First-principles data

Calculations on SrPbHfTiO6 [I-4] with DFT (PBE) (remark: doubtful: the cell and its end members may not have kept one structure) yield an excess enthalpy over a mechanical mixture of I4/m Sr2HfTiO6 and I4/m Pb2HfTiO6 of -1.144 meV atom⁻¹.